DFT results

LaPd3 on BAs(001) | DFT-r2SCAN | γ_int: 0.03 J/m2
Zr5Si3 on Si(111), with segregated La | DFT-r2SCAN | γ_int: 0.68 J/m2
TaC/6H-SiC(0001) contact | DFT-r2SCAN | γ_int: 1.89 J/m2
GdSi₂/Si(001) contact, with Sr segregated at the interface | DFT-r2SCAN | γ_int: 0.55 J/m2